{"formula": "orthorhombic Pb₃SnSe₃Te", "sg": "#38", "case": "(001) in-plane biaxial strain of -3%", "xc": "DFT-HSE06", "calculated electronic band gap [eV]": 0.00}
{"formula": "NaMgAsO4", "sg": "I-4", "xc": "DFT-PBEsol", "Voigt–Reuss–Hill shear modulus [GPa]": 17.67, "Young's modulus (Voigt–Reuss–Hill average) [GPa]": 46.90, "stiffness matrix element C11 [GPa]": 75.72, "stiffness matrix element C12 [GPa]": 32.97, "stiffness matrix element C13 [GPa]": 36.42}
{"formula": "ZrNbCu2Sn4", "sg": "Cm", "xc": "BEEF-vdW", "N(E) within ~0.4 eV of EF [states/eV per atom]": 0.343}
{"formula": "trigonal Li₂Ta₂Se₃S", "sg": "#156", "xc": "PET-OMAD-S (machine-learned potential)", "bulk modulus K [GPa]": 74}
{"formula": "orthorhombic CrFeIr₂", "sg": "#47", "case": "+3% (001) biaxial strain, out-of-plane dimension fixed", "xc": "HISS", "N(E) within ~0.2 eV of EF [states/eV per atom]": 0.481, "spin polarization P close to the Fermi level [%]": -3.07}
{"formula": "monoclinic Ag₂CdGeSe₃Te", "sg": "#8", "case": "+1% uniaxial deformation along [100], cell otherwise fixed", "xc": "DFT-r2SCAN", "energy difference ΔE with respect to the unstrained lattice [meV/atom]": 0.596, "uniaxial normal stress (compression negative) [GPa]": 0.745}
{"formula": "monoclinic CuAgAl₂S₃Te", "sg": "#8", "xc": "DFT-HSE06", "formation energy per atom [eV per atom]": -0.76}
{"formula": "orthorhombic Rh₅RuAl₆", "sg": "#65", "xc": "WC", "N(E) within ~0.4 eV of EF [states/eV per atom]": 0.184}
{"formula": "cubic ScMnNi₄", "sg": "#216", "xc": "SevenNet-0 (machine-learned potential)", "volume per atom [A^3/atom]": 13.0}
{"formula": "Ba4CuPdSi6", "sg": "Fmm2", "xc": "DFT-PBEsol", "bulk modulus K [GPa]": 61}
{"formula": "FePt2Pd", "sg": "Pmmm", "xc": "DFT-PBEsol", "formation energy per atom [eV per atom]": -0.15}
{"formula": "B20 PdAl", "xc": "r²SCAN-L", "volume per atom [A^3/atom]": 14.5}